We ran r²SCAN on cubic ordered Mg0.75Zn0.25O (Pm-3m, no. 221) and found that its mean atomic volume is 9.4 Å^3/atom.
We ran PET-OMAD-S (machine-learned potential) on cubic strontium dihydride (Fm-3m, no. 225) and found that its polycrystalline longitudinal elastic wave velocity vl is 4.647 km s⁻¹, its shear sound speed (polycrystalline) is 2.701 km s⁻¹ and its θD from the mean sound velocity is 353.1 K.